RPBE ΔSCF on r2SCAN+rVV10 geometries run on clean c-TaN(100) with a distorted structure, surface Ta atom (bonded to H and 4 N, and to Si of the adsorbate; 0.6 Å below the adsorbate-free surface's top heavy atom) beside reacted SiH3(NiPr2) (split into C6H16NSi (on N and Ta) and H (on Ta)), adsorbed at an areal density of 0.65/nm² (remark: its lab check passed, but had no case like this; the thin slab distorts; the surface is metastable, as it has a lower form; the slab is probably too thin, so it may be 0.4 eV off; its calibration, in a metal, may not carry over; other products may be lower) finished: core-level Ta 4f7/2 binding energy (from the Fermi level, calibrated to one measured line) = 23.11 eV
HSE06 ΔSCF on r2SCAN+rVV10 geometries run on low-cristobalite SiO2 (101) facet terminated by single silanols at 4.9/nm², Ta atom (in Cl3H3HfO4Ta; bonded to 4 O, and to O of the surface) of the adsorbed product of the step Ta-O-H* + HfCl4 → Ta-O-HfCl3* + HCl (earlier: TaCl5 binds at O-H and loses Cl as HCl, then H2O replaces the grafted group's Cl with OH, releasing HCl (four times)), adsorbed at an areal density of 0.61/nm² (remark: its lab check passed, but had no case like this; its calibration, in a metal, may not carry over; the product may have lower forms; less sure for a transition metal in a compound) finished: core-level Ta 4f7/2 binding energy (from the vacuum level of the adsorbate-free surface, calibrated to one measured line) = 32.72 eV